First-principles data

## CsRb2RuF6 (Pmmn)
r2SCAN results
electrons per atom (filled shells, F 2p): 5.7
band centre from the valence band top (filled shells, F 2p): -5.13 eV